Calculated properties

HfVSi (I4/mmm)
functional: r²SCAN
Hf 5d PDOS at EF (states/eV/Hf atom): 0.39
V 3d PDOS at EF (states/eV/V atom): 0.66
Si 3p PDOS at EF (states/eV/Si atom): 0.12